First-principles data

Within r²SCAN, H interstitial in amorphous InGaZnO<sub>4</sub> (168-atom supercell, sample 3) (remark: a learned potential made the glass; not checked against measurements; the RPA puts such levels lower in energy) is found to have an E<sub>c</sub> − E(+1/-1) between the ground-state sites of the two charge states (q = -1: hydride only) of -1.02 eV and an E<sub>CBM</sub> − ε(+1/-1), each charge state in its own ground-state site of -0.65 eV.